DFT-r2SCAN run on Pb4Zr3GeO12 (R3m), (11-20) surface finished: γ_surf = 0.92 J m⁻²
DFT-r2SCAN run on Zr6CO2 (P-31m) finished: calculated E_gap = 0.00 eV